DFT results

Crystal & Space group & Method & Remark & Result \\
\hline
Cs$_2$CuPdF$_6$ & #139 & r²SCAN+rVV10 & - & maximum magnetic moment on an individual atom 1.28 μB; net magnetization 0.00 T \\
Co$_2$TeSe & #187 & r²SCAN+rVV10 & the magnetic order is undecided & maximum magnetic moment on an individual atom 1.63 μB; net magnetization 0.00 T; Fermi-level spin polarization magnitude 0.0 %; energy advantage of parallel spin alignment over the best alternative arrangement 0.0 meV per magnetic atom \\